1. slab model of the monoclinic ZrO2 (010) surface (P21/c, free-standing, 6 cation layers), surface loading of 3 H2O for every 27 Å² of each face: r2SCAN+rVV10 (remark: not checked against measurements; some molecules are loosely bound and turn easily; sensitive to the arrangement of H; the k-mesh can miss a band edge) electron affinity (from the bulk band edge, mean of both faces) 1.63 eV